Simulation summary

| formula | space group | system | theory | E_form [eV per atom] |
|---|---|---|---|---|
| hexagonal YCuO3 | P63cm | - | DFT (r2SCAN) | -2.24 |
| PdCuC | P3m1 | - | DFT (r2SCAN) | 0.79 |
| LaBiRuO5 | C2/m | - | r2SCAN+rVV10 | -2.07 |
| hexagonal BaY2MnHPO2F2 | P63mc | - | DFT (r2SCAN) | -2.78 |
| monoclinic GeW2S6 | Pm | - | r2SCAN+rVV10 | -0.70 |
| Ti2Nb3C | C2/m | - | DFT (r2SCAN) | -0.33 |
| monoclinic PdZrF8 | P21/c | - | r2SCAN+rVV10 | -2.71 |
| monoclinic IrTaO5 | P21/c | - | r2SCAN+rVV10 | -1.93 |
| rhombohedral Mg2TiO3(SeO3) | R-3 | no spin | r2SCAN+rVV10 | -2.54 |
| monoclinic MgNi7Co2O8(BO3)2 | P2/m | - | hybrid DFT (HSE06) | -1.73 |
| Ru3Pd | Cmcm | - | DFT (r2SCAN) | 0.18 |
| monoclinic ZnAu3GaSe4 | P2 | - | r2SCAN+rVV10 | -0.26 |